Computed values

LAK on r2SCAN geometries run on low-density amorphous InGaZnO4 (5.24 g/cm³), O atom (bonded to 1 In and 2 Zn; 2.64 Å from the defect) at interstitial H (charge -1; as H on metal; nearest metals In at 1.9 Å, In at 2.1 Å, Ga at 3.1 Å, Zn at 3.3 Å and Zn at 3.5 Å) (remark: such values missed their lab check; a learned potential made the glass; usually not the lowest form at this charge) finished: quadrupole coupling C_Q of ¹⁷O = 4.59 MHz
LAK on r2SCAN geometries run on non-crystalline In–Ga–Zn oxide with [In]:[Ga]:[Zn] = 10:1:1, O atom (bonded to 3 In at 2.03 to 2.18 Å), defect-free, quenched sample 3 (remark: such values missed their lab check; a learned potential made the glass) finished: quadrupole coupling C_Q of ¹⁷O = 3.78 MHz
r2SCAN meta-GGA run on non-crystalline In–Ga–Zn oxide with [In]:[Ga]:[Zn] = 2:1:1, O atom (neighbours In at 2.08 Å (which has 4 O), In at 2.20 Å (5 O), In at 2.22 Å (5 O), In at 2.23 Å (5 O); 2.3 Å from the defect) at an O vacancy (charge 0; the missing O was bonded to 3 In; nearest metals In at 1.7 Å, In at 1.9 Å, In at 2.3 Å, In at 3.1 Å and Ga at 3.3 Å) (remark: such values missed their lab check; a learned potential made the glass) finished: quadrupole coupling C_Q of ¹⁷O = -2.18 MHz, field-gradient asymmetry η = 0.18
HSE06 on r2SCAN geometries run on a-GaZnO (Ga:Zn = 5:1), O atom (bonded to 3 Ga at 1.84 to 1.88 Å), defect-free, quenched sample 2 (remark: such values missed their lab check; a learned potential made the glass) finished: quadrupole coupling C_Q of ¹⁷O = 5.34 MHz
r2SCAN with semicore states run on amorphous In-Zn oxide (In:Zn = 1:1), O atom (bonded to 1 In and 3 Zn at 1.91 to 2.34 Å), defect-free, quenched sample 1 (remark: such values missed their lab check; a learned potential made the glass) finished: quadrupole coupling C_Q of ¹⁷O = 3.23 MHz
LAK on r2SCAN geometries run on a-InGaO (In:Ga = 1:1), O atom (bonded to 3 In and 1 Ga; 3.37 Å from the defect) at an O vacancy (charge 0; the missing O was bonded to 3 In; nearest metals In at 1.7 Å, In at 1.9 Å, In at 2.6 Å, Ga at 3.4 Å and Ga at 3.5 Å) (remark: such values missed their lab check; a learned potential made the glass; the sign means little, as η is near 1) finished: quadrupole coupling C_Q of ¹⁷O = -2.40 MHz
HSE06 on r2SCAN geometries run on amorphous Ga-Zn oxide (Ga:Zn = 1:5), O atom (bonded to 4 Zn at 1.97 to 2.03 Å), defect-free, quenched sample 1 (remark: such values missed their lab check; a learned potential made the glass) finished: quadrupole coupling C_Q of ¹⁷O = 4.06 MHz
LAK on r2SCAN geometries run on In2O3 in the amorphous phase, O atom (bonded to 4 In; 3.48 Å from the defect) at an O vacancy holding one H (charge +1; as H on metal; the missing O was bonded to 4 In; nearest metals In at 1.8 Å, In at 2.6 Å, In at 2.6 Å, In at 3.6 Å and In at 3.6 Å) (remark: such values missed their lab check; a learned potential made the glass; includes a lasting rearrangement of the glass) finished: quadrupole coupling C_Q of ¹⁷O = 2.41 MHz
LAK on r2SCAN geometries run on amorphous In-Ga-Zn oxide (In:Ga:Zn = 1:3:2), O atom (bonded to 2 Ga and 1 Zn; 3.26 Å from the defect) at interstitial H (charge -1; as H on metal; nearest metals Zn at 1.7 Å, In at 1.8 Å, Ga at 2.8 Å, In at 3.2 Å and Zn at 3.2 Å) (remark: such values missed their lab check; a learned potential made the glass; the structure isn't a minimum in HSE06; usually not the lowest form at this charge) finished: quadrupole coupling C_Q of ¹⁷O = 4.17 MHz
LAK on r2SCAN geometries run on amorphous In-Ga-Zn oxide (In:Ga:Zn = 1:3:6), O atom (bonded to 2 Ga and 1 Zn; 3.11 Å from the defect) at interstitial H (charge -1; as a hydroxyl; nearest metals Zn at 2.5 Å, Zn at 2.6 Å, In at 2.7 Å, Ga at 3.0 Å and Zn at 3.0 Å) (remark: such values missed their lab check; a learned potential made the glass; it may ionize in a larger cell; metals trap two of the electrons, and in HSE06 such forms are almost never as stable as charge +1; includes a lasting rearrangement of the glass) finished: quadrupole coupling C_Q of ¹⁷O = 5.22 MHz
r2SCAN meta-GGA run on non-crystalline In–Ga–Zn oxide with [In]:[Ga]:[Zn] = 5:1:6, O atom (bonded to 1 In, 1 Ga and 2 Zn; 3.28 Å from the defect) at an O vacancy (charge 0; the missing O was bonded to 1 In and 3 Zn; nearest metals In at 1.5 Å, Zn at 1.5 Å, Zn at 2.4 Å, Zn at 2.9 Å and In at 3.5 Å) (remark: such values missed their lab check; a learned potential made the glass; it may ionize in a larger cell) finished: quadrupole coupling C_Q of ¹⁷O = -3.15 MHz, field-gradient asymmetry η = 0.46
LAK on r2SCAN geometries run on amorphous In-Ga-Zn oxide (In:Ga:Zn = 3:1:2), O atom (bonded to 2 In and 1 Ga; 3.67 Å from the defect) at interstitial H (charge +1; as a hydroxyl; nearest metals Zn at 2.3 Å, Zn at 2.3 Å, Zn at 2.5 Å, In at 2.6 Å and In at 2.7 Å) (remark: such values missed their lab check; a learned potential made the glass) finished: quadrupole coupling C_Q of ¹⁷O = -3.24 MHz
r2SCAN meta-GGA run on amorphous In-Ga-Zn oxide (In:Ga:Zn = 1:1:2), O atom (bonded to 1 In, 1 Ga and 2 Zn; 3.73 Å from the defect) at interstitial H (charge -1; as H on metal; nearest metals Zn at 1.7 Å, Zn at 1.7 Å, Ga at 2.5 Å, Zn at 3.0 Å and Ga at 3.2 Å) (remark: such values missed their lab check; a learned potential made the glass; usually not the lowest form at this charge; the sign means little, as η is near 1) finished: quadrupole coupling C_Q of ¹⁷O = 4.27 MHz, field-gradient asymmetry η = 0.93
LAK on r2SCAN geometries run on amorphous Ga-Zn oxide (Ga:Zn = 2:1), O atom (bonded to 2 Ga and 1 Zn; 2.46 Å from the defect) at interstitial H (charge -1; as H on metal; nearest metals Ga at 1.7 Å, Ga at 1.8 Å, Ga at 3.2 Å, Ga at 3.3 Å and Ga at 3.6 Å) (remark: such values missed their lab check; a learned potential made the glass; usually not the lowest form at this charge; includes a lasting rearrangement of the glass) finished: quadrupole coupling C_Q of ¹⁷O = 4.38 MHz
r2SCAN meta-GGA run on amorphous In-Ga-Zn oxide (In:Ga:Zn = 5:1:3), O atom (bonded to 1 In, 1 Ga and 1 Zn at 1.88 to 2.11 Å), defect-free, quenched sample 3 (remark: such values missed their lab check; a learned potential made the glass) finished: quadrupole coupling C_Q of ¹⁷O = 5.64 MHz, field-gradient asymmetry η = 0.11
LAK on r2SCAN geometries run on a-GaZnO (Ga:Zn = 1:1), O atom (bonded to 1 Ga and 2 Zn; 2.97 Å from the defect) (the lower in coupling of 2 such) at an O vacancy holding one H (charge +1; as H on metal; the missing O was bonded to 2 Ga and 2 Zn; nearest metals Zn at 1.8 Å, Zn at 2.0 Å, Ga at 2.5 Å, Zn at 3.0 Å and Ga at 3.0 Å) (remark: such values missed their lab check; a learned potential made the glass) finished: quadrupole coupling C_Q of ¹⁷O = 4.58 MHz
LAK on r2SCAN geometries run on amorphous In-Ga-Zn oxide (In:Ga:Zn = 1:2:1), O atom (bonded to 2 In, 1 Ga and 1 Zn; 3.05 Å from the defect) at interstitial H (charge +1; as a hydroxyl; nearest metals Ga at 2.4 Å, Zn at 2.7 Å, In at 2.7 Å, Ga at 2.8 Å and In at 3.0 Å) (remark: such values missed their lab check; a learned potential made the glass) finished: quadrupole coupling C_Q of ¹⁷O = 2.27 MHz
r2SCAN meta-GGA run on amorphous In-Zn oxide (In:Zn = 1:5), O atom (bonded to 1 In and 3 Zn at 1.91 to 2.16 Å), defect-free, quenched sample 2 (remark: such values missed their lab check; a learned potential made the glass) finished: quadrupole coupling C_Q of ¹⁷O = -1.64 MHz, field-gradient asymmetry η = 0.65
r2SCAN with semicore states run on a-InZnO (In:Zn = 2:1), O atom (bonded to 3 In at 2.07 to 2.11 Å), defect-free, quenched sample 2 (remark: such values missed their lab check; a learned potential made the glass) finished: quadrupole coupling C_Q of ¹⁷O = 2.66 MHz
HSE06 on r2SCAN geometries run on non-crystalline In–Ga–Zn oxide with [In]:[Ga]:[Zn] = 2:1:2, O atom (bonded to 2 In and 2 Zn; 2.51 Å from the defect) at interstitial H (charge -1; as H on metal; nearest metals Zn at 1.6 Å, In at 2.0 Å, Zn at 2.8 Å, Zn at 3.5 Å and Zn at 3.6 Å) (remark: such values missed their lab check; a learned potential made the glass; usually not the lowest form at this charge; the sign means little, as η is near 1) finished: quadrupole coupling C_Q of ¹⁷O = -1.98 MHz
LAK on r2SCAN geometries run on a-GaZnO (Ga:Zn = 1:2), O atom (neighbours Ga at 1.81 Å (which has 4 O), Zn at 1.91 Å (4 O), Zn at 1.94 Å (4 O); 3.72 Å from the defect) at an O vacancy holding one H (charge +1; as H on metal; the missing O was bonded to 2 Ga and 1 Zn; nearest metals Ga at 1.7 Å, Zn at 2.9 Å, Ga at 3.0 Å, Zn at 3.4 Å and Zn at 3.4 Å) (remark: such values missed their lab check; a learned potential made the glass) finished: quadrupole coupling C_Q of ¹⁷O = 5.55 MHz, field-gradient asymmetry η = 0.21
r2SCAN meta-GGA run on non-crystalline In–Ga–Zn oxide with [In]:[Ga]:[Zn] = 4:1:1, O atom (bonded to 4 In; 2.81 Å from the defect) at interstitial H (charge -1; as H on metal; nearest metals In at 1.9 Å, In at 2.0 Å, Ga at 2.8 Å, In at 3.0 Å and In at 3.1 Å) (remark: such values missed their lab check; a learned potential made the glass; usually not the lowest form at this charge) finished: quadrupole coupling C_Q of ¹⁷O = 2.27 MHz, field-gradient asymmetry η = 0.07
HSE06 on r2SCAN geometries run on non-crystalline In–Ga–Zn oxide with [In]:[Ga]:[Zn] = 2:2:1, O atom (bonded to 1 In and 2 Ga; 3.50 Å from the defect) at interstitial H (charge -1; as H on metal; nearest metals Ga at 1.7 Å, Zn at 1.7 Å, In at 3.0 Å, Ga at 3.0 Å and In at 3.2 Å) (remark: such values missed their lab check; a learned potential made the glass; usually not the lowest form at this charge; includes a lasting rearrangement of the glass; the sign means little, as η is near 1) finished: quadrupole coupling C_Q of ¹⁷O = 4.32 MHz
LAK on r2SCAN geometries run on Ga2O3 in the amorphous phase, O atom (bonded to 3 Ga at 1.85 to 1.94 Å), defect-free, quenched sample 2 (remark: such values missed their lab check; a learned potential made the glass) finished: quadrupole coupling C_Q of ¹⁷O = 5.07 MHz